Calculated properties

(11-20)-oriented rhombohedral AgCuAl2 surface [R3m, No. 160], 5.8 Å film by vdW-DF => N(E) within ~0.2 eV of E_F 0.366 states/eV per atom
Al [Fm-3m], (001) surface, 12.1 Å film by r2SCAN => N(E) within ~0.2 eV of E_F 0.364 states/eV per atom
hexagonal FePd (iron palladium) [P-6m2, No. 187], (11-20) surface plane, 4.1 Å film by PBE => N(E) within ~0.2 eV of E_F 1.134 states/eV per atom, degree of spin polarisation around E_F -65.70 %, maximum spin magnetic moment on a single atom 3.094 μ_B
orthorhombic Ta3Ge4Si2 [C222, No. 21] by PBEsol => N(E) within ~0.2 eV of E_F 0.382 states/eV per atom, arithmetic mean of the Voigt and Reuss shear moduli 127.8 GPa, Young's modulus (Voigt–Reuss–Hill average) 308.9 GPa, VRH Poisson's ratio 0.209, v_L (polycrystal) 5.698 km/s, transverse elastic wave velocity in the polycrystal 3.457 km/s
(010)-oriented orthorhombic ordered WGe0.5Si1.5 surface [Amm2, No. 38], 6.9 Å film by PBE (remark: doubtful) => N(E) within ~0.2 eV of E_F 0.649 states/eV per atom
(100)-oriented tetragonal ZrCuSi2 surface [P4/nmm, No. 129], 3.7 Å film by r2SCAN => N(E) within ~0.2 eV of E_F 0.623 states/eV per atom
Ra (radium), slab model of the (110) surface, about 11 Å thick, with Ba for the outermost Ra by rev-vdW-DF2 => N(E) within ~0.2 eV of E_F 1.188 states/eV per atom
Ta2NbGe3Si3 [C2] by PBEsol => N(E) within ~0.2 eV of E_F 0.371 states/eV per atom